Within detailed balance with unit sticking on r2SCAN+rVV10//rev-vdW-DF2, CH3CH2CH2CH3 adsorbed on N/Ti-terminated TiN(100) (remark: the same calculation in rev-vdW-DF2 missed its lab check on binding energies) is found to have a log10 of the desorption rate constant in s⁻¹ (200 °C) of 10.4, a log10 of the desorption rate constant in s⁻¹ (300 °C) of 11.3 and a log10 of the desorption rate constant in s⁻¹ (400 °C) of 11.8.
Within PBEsol on r2SCAN+rVV10 geometries, an MFM capacitor at 0 V (ferroelectric: tetragonal P4mm BaTiO3 (001), both electrodes: Pd (001)) (16 cation planes thick, ending in TiO2 below and BaO above, fcc Pd strained to fit the film, abrupt single-domain model, polarized toward the top interface) (remark: the same calculation in HSE06 missed its lab check) is found to have an electron barrier (interface that the polarization points away from) of 0.42 eV, an electron barrier (interface that the polarization points toward) of 0.60 eV, a hole barrier (interface that the polarization points away from) of 1.40 eV and a hole barrier (interface that the polarization points toward) of 1.23 eV.
Within HSE06 hybrid DFT, Gd,F-codoped t-HfO2 (P42/nmc) with 6.25% Gd on the cation sublattice and 3.12% F on the anion sublattice (fully relaxed, single Hf30Gd2O62F2 SQS) (remark: not checked against measurements; the tetragonal cell is distorted, and is tetragonal only on average; 4f levels left out) is found to have a calculated band gap (counting any defect levels) of 6.21 eV.
the gas-phase reaction AlMe2(Me-amd) → AlMe2 + Me-amd (Me-amd: N,N'-dimethylacetamidinato) was studied in a collision-limit estimate on r2SCAN-D4//PBE0-D3(BJ) (remark: not checked against measurements), where its log10 of an upper bound on the high-pressure rate constant in s⁻¹ (200 °C) equals -32.5, its log10 of an upper bound on the high-pressure rate constant in s⁻¹ (300 °C) equals -23.4 and its log10 of an upper bound on the high-pressure rate constant in s⁻¹ (400 °C) equals -16.9.
Within r2SCAN-D4//ωB97X-D3(BJ), the gas-phase dissociation SiCl3(dmae) → SiCl3 + dmae (dmae: 2-dimethylaminoethoxo) (remark: not checked against measurements) is found to have a bond dissociation energy at 0 K of 4.51 eV.
A C atom (bonded to 2 H and 2 C; C-C 1.50 to 1.53 Å; one of 2 alike) of gaseous cyclohexene (isolated molecular species) was studied in r2SCAN ΔSCF on r2SCAN+rVV10 geometries, where its core-level C 1s binding energy (from the vacuum level, calibrated to one measured line) equals 290.50 eV, its core-level C 1s binding-energy shift (relative to C bonded to 4 H in gaseous CH4) equals -0.34 eV, its initial-state part of the C 1s shift (relative to C bonded to 4 H in gaseous CH4) equals 0.49 eV and its final-state (screening) part of the C 1s shift (relative to C bonded to 4 H in gaseous CH4) equals -0.83 eV.
an isolated system of one neutral yttrium atom and one neutral barium atom (lowest state identified, spin-unrestricted SCF) was studied in scalar-relativistic r2SCAN, where its net number of unpaired spins (0.8 Å apart) equals 1, its net number of unpaired spins (0.9 Å apart) equals 3, its net number of unpaired spins (1 Å apart) equals 3, its net number of unpaired spins (1.1 Å apart) equals 3, its net number of unpaired spins (1.2 Å apart) equals 1 and its net number of unpaired spins (1.3 Å apart) equals 5.
An O atom (bonded to 3 In and 1 Ga at 1.85 to 2.39 Å) in amorphous 2:1:3 indium-gallium-zinc oxide (quenched, defect-free, sample ID 1) was studied in r2SCAN meta-GGA (remark: such values missed their lab check; a learned potential made the glass), where its quadrupole coupling C_Q of ¹⁷O equals -3.19 MHz and its field-gradient asymmetry η equals 0.55.
Within B2GP-PLYP-D3(BJ)//ωB97X-D3(BJ), the gas-phase dissociative ionization e⁻ + MgCp → Mg⁺ + Cp + 2 e⁻ (remark: not checked against measurements) is found to have a thermochemical threshold energy at 0 K of 9.54 eV.
Within r2SCAN+rVV10, orthorhombic Pca2₁ Hf0.5Zr0.5O2 (ε = +3% (biaxial), (001) film, Hf16Zr16O64 SQS supercell, uniform P reversal, spacer and polar layers trading places) (remark: this method missed its lab check; the path passes a structure below both polar states; real films switch at far lower fields) is found to have an intrinsic coercive field from the path's steepest slope (forward) of 29.3 MV/cm and an intrinsic coercive field from the path's steepest slope (backward) of 31.7 MV/cm.
B_i in cristobalite-like germanium diselenide in I-42d was studied in HSE06 hybrid DFT (remark: a lower state may be missing; the guest may have taken a host atom's site; a charge may not be stable; this method missed its lab check on levels), where its zero phonon line (electron capture at charge +1) equals 1.34 eV and its relaxation energy (electron capture at charge +1) equals 0.94 eV.
SiMe3Cl adsorbed on bare monoclinic HfO2(001) (coverage 0.95 per nm², reacted: split into SiC3H9 (on O) and Cl (on Hf), 1 Si-Cl bond opened) was studied in ωB97M-V//r2SCAN+rVV10 (remark: not checked against measurements; the surface is metastable, as it has a lower form; other products may be lower), where its reactive adsorption energy from the gas (negative if exothermic) equals -3.21 eV.
Within PBE0-D3(BJ)//ωB97X-D3(BJ), the gas-phase ion-pair formation e⁻ + Y(OMe)3 → Y(OMe)2⁺ + OCH3⁻ + e⁻ (remark: not checked against measurements) is found to have a thermochemical threshold energy at 0 K of 8.58 eV.
Within transition-state theory on r2SCAN+rVV10 (no better than guessing on published processes), the initial uptake of tricarbonyl(trimethylenemethane)ruthenium after the inhibitor N,N-dimethylaniline (100 Pa; a full layer wherever it stays) on bare TiN(100) compared with a-Si3N4 terminated by 4.3 NH2 and 4.3 NH groups per nm² (precursor pressure at the surface 10 Pa) (remark: this method missed its lab check on sticking probabilities; first steps on ideal surfaces, not a film's selectivity; one patch of a glass that a learned potential made; the limits are for a further step that takes 1 s or no time; the slab has a lower form; this approach missed its lab check on selectivity) is found to have a lower limit of log10 of the uptake rate on TiN(100) over that on Si3N4 (150 °C) of 9.4, a lower limit of log10 of the uptake rate on TiN(100) over that on Si3N4 (250 °C) of 5.3, a lower limit of log10 of the uptake rate on TiN(100) over that on Si3N4 (350 °C) of -15.7, a upper limit of log10 of the uptake rate on TiN(100) over that on Si3N4 (150 °C) of 13.4, a upper limit of log10 of the uptake rate on TiN(100) over that on Si3N4 (250 °C) of 13.8 and a upper limit of log10 of the uptake rate on TiN(100) over that on Si3N4 (350 °C) of -5.5.
the gas-phase reaction Ru(MeCp)2 → Ru(MeCp) + MeCp was studied in PBE0-D3(BJ) (remark: not checked against measurements), where its bond dissociation enthalpy at 298 K equals 565.6 kJ/mol and its reaction entropy at 298 K and 1 bar equals 231 J/(mol K).
gaseous B2(OH)4 (name: tetrahydroxydiboron) was studied in ωB97M-V without VV10//ωB97X-D3(BJ), where its dipole moment equals 0.00 D and its mean static electronic polarizability equals 6.76 Å³.